(101)-oriented α-cristobalite SiO₂ with a single-silanol surface concentration of 4.9 × 10¹⁴ cm⁻², O atom (in C9H17N2O3Zr; bonded to H and O; accepting an H bond from O, donating an H bond to O) of the adsorbed product of the step O-Zr(C5H5)(NMe2)2* + O3 → O-Zr(C5H5)(NMe2)(NMeCH2-OOOH)* (earlier: ZrCp(NMe2)3 binds at O-H and loses NMe2 as HNMe2), surface concentration Γ = 0.61 nm⁻²; r2SCAN ΔSCF on r2SCAN+rVV10 geometries (remark: its lab check passed, but had no case like this; the product may have lower forms; less sure, as electrons probably drifted into a level that the hole pulls down); O 1s binding energy (referenced to the vacuum level of the adsorbate-free surface, calibrated to one measured line) 539.14 eV; O 1s CLS relative to the substrate component 1.16 eV; core-hole screening contribution to the O 1s BE shift relative to the substrate signal -0.30 eV
Al₂O₃ (amorphous, 7.2 surface F per nm²), surface O atom (bonded to 2 Al; 1.9 Å below the adsorbate-free surface's top heavy atom) beside intact adsorbed InMe3, surface concentration Γ = 0.90 nm⁻²; PBEsol ΔSCF on r2SCAN+rVV10 geometries (remark: its lab check passed, but had no case like this; one small patch, and a learned potential made the glass; the surface is metastable, as it has a lower form; at best metastable, as a reacted form is lower; a bond of the surface opens); O 1s binding energy (referenced to the vacuum level of the adsorbate-free surface, calibrated to one measured line) 536.23 eV; O 1s CLS relative to the substrate component -1.51 eV
(-111)-oriented monoclinic ZrO₂ after surface hydroxylation (4.5 × 10¹⁴ OH/cm² in bridging sites), O atom (bonded to H and C, and to Zr of the surface; donating an H bond to O) of intact adsorbed MeOH, surface concentration Γ = 0.75 nm⁻²; r2SCAN ΔSCF on r2SCAN+rVV10 geometries (remark: its lab check passed, but had no case like this; a bond of the surface opens); O 1s binding energy (referenced to the vacuum level of the adsorbate-free surface, calibrated to one measured line) 537.35 eV; O 1s CLS relative to the substrate component 2.69 eV; initial-state term of ΔE_B(O 1s) relative to the substrate line 1.35 eV; core-hole screening contribution to the O 1s BE shift relative to the substrate signal 1.34 eV
hydroxylated (-111) surface of monoclinic HfO₂ with 2.3 terminal and 2.3 bridging OH groups per nm², surface O atom (bonded to H and Hf, and to Si of the adsorbate; 0.3 Å above the adsorbate-free surface's top heavy atom) beside intact adsorbed SiCl4, surface concentration Γ = 0.76 nm⁻²; r2SCAN ΔSCF on r2SCAN+rVV10 geometries (remark: its lab check passed, but had no case like this; at best metastable, as a reacted form is lower); O 1s binding energy (referenced to the vacuum level of the adsorbate-free surface, calibrated to one measured line) 538.26 eV; O 1s CLS relative to the substrate component 3.06 eV; initial-state term of ΔE_B(O 1s) relative to the substrate line 1.85 eV; core-hole screening contribution to the O 1s BE shift relative to the substrate signal 1.21 eV
clean W(110) surface, O atom (in C4H10AlO; bonded to C and Al, and to W of the surface) of reacted AlMe2(OiPr) (split into C4H10AlO (on W) and CH3 (on W)), surface concentration Γ = 0.88 nm⁻²; PBEsol ΔSCF on r2SCAN+rVV10 geometries (remark: its lab check passed, but had no case like this; other products may be lower); O 1s XPS peak position on a Fermi-referenced binding-energy scale calibrated with one measured line 531.76 eV
clean Ru(0001) surface, O atom (bonded to C, and to Ru of the surface) of intact adsorbed acetic acid, surface concentration Γ = 0.99 nm⁻²; RPBE ΔSCF on r2SCAN+rVV10 geometries; O 1s XPS peak position on a Fermi-referenced binding-energy scale calibrated with one measured line 532.15 eV
Ir(111)-(2×2)-O (θ = 1/4, fcc sites), surface O atom (bonded to Ir, and to C and Mo of the adsorbate; 0.9 Å above the adsorbate-free surface's top heavy atom) beside intact adsorbed Mo(CO)6, surface concentration Γ = 0.98 nm⁻²; PBEsol ΔSCF on r2SCAN+rVV10 geometries (remark: its lab check passed, but had no case like this; partly dissociated, with a bond stretched by over 18%; at best metastable, as a reacted form is lower; a bond of the surface opens); O 1s XPS peak position on a Fermi-referenced binding-energy scale calibrated with one measured line 532.17 eV
(0001)-oriented hexagonal La₂O₃ with a hydroxylated surface carrying 10.0 OH sites per nm², surface O atom (bonded to 2 La, and to Hf of the adsorbate; 0.2 Å below the adsorbate-free surface's top heavy atom; one of 2 alike) beside the adsorbed product of the step O-H* + O-Hf(NMe2)3* → (O)2Hf(NMe2)2* + HNMe2 (earlier: Hf(NMe2)4 binds at O-H and loses NMe2 as HNMe2), surface concentration Γ = 0.83 nm⁻²; PBEsol ΔSCF on r2SCAN+rVV10 geometries (remark: its lab check passed, but had no case like this; one of several forms of this termination; the surface is metastable, as it has a lower form; the product may have lower forms; a little less sure, as it converged slowly); O 1s binding energy (referenced to the vacuum level of the adsorbate-free surface, calibrated to one measured line) 532.69 eV